DFT results

Task: estimate the HSE06 on r²SCAN geometries result for interstitial H (charge 0; as H on metal; nearest metals Zn at 1.8 Å, Zn at 2.1 Å, In at 2.6 Å, Zn at 2.8 Å and In at 3.1 Å) in a-InGaZnO4 cooled at a rate of 3 × 10¹² K/s (remark: not checked against measurements; a learned potential made the glass; the structure isn't a minimum in HSE06; this form is never the stable one in HSE06).
Answer: root-mean-square width of the entire electron spin resonance spectrum arising from indium, gallium and hydrogen hyperfine interactions 21.6 mT, rms EPR linewidth ΔB_rms (whole pattern, In, Ga and H hyperfine structure, top-contributing nucleus left out) 8.5 mT and normalized participation ratio of the spin density (~170-atom cell) 0.029

Q: What does r²SCAN give for an extra C atom in amorphous Ti42Si8N50 (in one cell, at the most stable site, with nearby atoms Si 1.89, Si 1.91, Si 1.93, Si 1.94 Å away) (remark: a learned potential made the glass)?
A: The Bader atomic charge q(C) is -2.64 e, the estimated partial volume per C atom is -4.1 Å^3 and the max. host atom displacement (Si moves most) is 1.45 Å.

Q: What does LDA on r²SCAN+rVV10 geometries give for a shorted capacitor of tetragonal (P4mm) PbTiO3 (001) between SrO-ended SrRuO3(001) electrodes (17 cation planes thick, ending in TiO2, at -2% biaxial strain, cubic perovskite SrRuO3 strained to fit the film, abrupt single-domain model) (remark: the same calculation in r2SCAN+rVV10 missed its lab check; sensitive to spin; carriers spilled into the film in r2SCAN+rVV10, so barriers and fields reflect a pinned band edge, not the interface; includes any change in the interface's bonding)?
A: The Φ_n(P away from electrode) − Φ_n(P toward electrode) is 1.86 eV.

Task: estimate the ωB97M-V/C-PCM//B3LYP-D4 result for the aqueous cleavage of the Si-As bond of Si(OH)3-AsH2 (a cluster model of arsenic-doped silicon) by F⁻ (3 additional explicit H₂O, etchant at 1 mol L⁻¹, associative reaction path) (remark: this method missed its lab check; the change with temperature is unreliable).
Answer: lg(k/s⁻¹) per bond from Eyring theory at 80 °C and c(etchant) = 1 mol/L 6.0

Task: estimate the r²SCAN+rVV10 with PBEsol's Born charges and ε∞ result for rutile TiO2 codoped with 1 Ga_Ti and 1 Ta_Ti per 8 f.u. (lowest-energy configuration found, relaxed at zero stress, space group Cm, ideal rutile axes a ≤ b, single domain, clamped, 0 K) (remark: this method missed its lab check; seems to include a switch that may be irreversible; the cell is polar, so this may be a frozen ferroelectric's response; undoped rutile TiO2 comes out much too soft).
Answer: b-axis large-signal dielectric constant κ for a ±1 MV/cm field swing 178, induced polarisation along the b axis at 1 MV/cm, in the stiffer sense 11.88 μC/cm2, energy storage density at 1 MV/cm along b, in the stiffer direction 5.73 J/cm³, field-induced polarization at 1 MV/cm along b in the softer sense 19.48 μC/cm2 and stored energy density at 1 MV/cm along the b axis for the softer field polarity 6.30 J/cm³

Task: estimate the rev-vdW-DF2 result for CH3CH2OH on Mo(110) with 1.8 preadsorbed CH2CHCHCH2 per nm² (slab cell with a surface area of 1.12 nm²).
Answer: shortest O–Mo bond length between adsorbate and surface 2.33 Å, C-H bond length of the adsorbed species 1.10 Å, r(C–C) within the adsorbate 1.51 Å, C-O bond length of the adsorbed species 1.47 Å and O-H bond length of the adsorbed species 1.01 Å

Q: What does transition-state theory on r²SCAN+rVV10 give for bis(ethylcyclopentadienyl)ruthenium adsorbed on a full inhibitor layer of acetylacetone (enol) (bound by Hacac + OH* → C5H7O2* + H2O; 2.8 per nm²) on w-CoO(0001) with a bridging OH density of 5.7 × 10¹⁴ cm⁻² (Co native oxide model) (in-plane cell area 1.40 nm²) (remark: not checked against measurements; with estimated vibrations)?
A: The k_B T² d ln k_des/dT for molecular desorption at 250 °C is 0.69 eV, the log10(ν_des / s⁻¹) for desorption of the intact molecule at 250 °C is 18.2, the base-10 logarithm of the rate constant for desorption of the intact molecule in s⁻¹ at 150 °C is 10.0, the base-10 logarithm of the rate constant for desorption of the intact molecule in s⁻¹ at 250 °C is 11.6 and the base-10 logarithm of the rate constant for desorption of the intact molecule in s⁻¹ at 350 °C is 12.6.

Task: estimate the transition-state theory on RPBE with r²SCAN+rVV10's prefactor result for an isolated Cu atom adsorbed on Ru(0001) covered by two pseudomorphic Pd overlayers (remark: not checked against measurements; the added element's arrangement is assumed; only a scale, as the barrier is under 3 kT).
Answer: per-path rate constant for hopping in the lowest-barrier direction at 100 °C 1.3e+11 s⁻¹, per-path rate constant for hopping in the lowest-barrier direction at 250 °C 2.9e+11 s⁻¹ and per-path rate constant for hopping in the lowest-barrier direction at 400 °C 4.5e+11 s⁻¹